DFT results

[HSE] strontium pyrophosphate (Sr2P2O7) (space group C2/m): formation energy = -2.85 eV/atom
[r²SCAN+rVV10+SOC] Zr2TaSe6 (space group R-3): formation energy = -1.33 eV/atom
[SevenNet-0+D3(BJ) (machine-learned potential)] Y4Si3GeO14 (space group P21): formation energy = -3.17 eV/atom
[GGA-PBEsol] Hf5Ti3C8 (space group C2/m): formation energy = -0.40 eV/atom
[MS-B86bl] Rh2PtIn (space group I4/mmm) (remark: doubtful: it includes the strain energy of another functional's geometry): formation energy = -0.20 eV/atom
[r²SCAN] Zn4Hg4TeSSe6 (space group Pm): formation energy = -0.49 eV/atom
[HSE06+D3(BJ)] RhNbSe2Te2 (space group Pm), atomically thin sheet, 1 monolayer (remark: doubtful: it includes the strain energy of another functional's geometry): formation energy = -0.49 eV/atom
[GGA-PBEsol] SnSi8C (space group Cm): formation energy = 0.19 eV/atom
[LDA] TlHgInBrCl5 (space group P1) (remark: doubtful: it relaxed to a cell whose proportions differ from the given one's by over 8%): formation energy = -1.18 eV/atom
[r²SCAN] CoNiCu6 (space group R3m): formation energy = 0.02 eV/atom
[r²SCAN] Ba3CaMg2 (space group P4/mmm): formation energy = -0.03 eV/atom
[MACE-MPA-0 (machine-learned potential)] HfCuZn (space group P-6m2): formation energy = -0.19 eV/atom
[AM05] Ta6RhNi (space group Pm-3) (remark: doubtful: it includes the strain energy of another functional's geometry): formation energy = -0.19 eV/atom
[rVV10] Hf3PtS8 (space group P2/m): formation energy = -1.35 eV/atom
[PET-OMat-S (machine-learned potential)] Mn3Ge (space group Pm-3m): formation energy = -0.14 eV/atom
[GGA-PBEsol] ZnCd3Se4 (space group Amm2): formation energy = -0.54 eV/atom
[N12] PtIn2 (space group Fm-3m) (remark: doubtful: it includes the strain energy of another functional's geometry): formation energy = -0.40 eV/atom
[MACE-MPA-0 (machine-learned potential)] Ca4AsP7 (space group Cm): formation energy = -0.73 eV/atom
[vdW-DF-cx] Ir3Ni (space group P4/mmm) (remark: doubtful: it includes the strain energy of another functional's geometry): formation energy = 0.02 eV/atom
[HSE] Co4InS8 (space group F-43m) (remark: doubtful: it includes the strain energy of another functional's geometry): formation energy = -0.47 eV/atom
[r²SCAN] Ti8NbWN10 (space group Cmmm): formation energy = -1.68 eV/atom
[MS0] Mo2ReS4Se2 (space group Cm), atomically thin sheet, 1 monolayer (remark: doubtful: it includes the strain energy of another functional's geometry): formation energy = -0.54 eV/atom
[r²SCAN] LiYS2 (space group I4_1/amd): formation energy = -2.15 eV/atom
[MACE-MPA-0 (machine-learned potential)] Sb2AsTe2 (space group C2/m) (remark: doubtful: it includes the strain energy of another functional's geometry): formation energy = -0.06 eV/atom